DFT results

scheelite-type SrMoO4 in I41/a / derived from r²SCAN and from AFQMC on cohesion (with the RPA's size correction) / volumetric cohesive energy from auxiliary-field quantum Monte Carlo: 0.4017 eV/Å³
Sr2PtO3 in Immm / derived from r²SCAN and from AFQMC on cohesion (with the RPA's size correction) / volumetric cohesive energy from auxiliary-field quantum Monte Carlo: 0.339 eV/Å³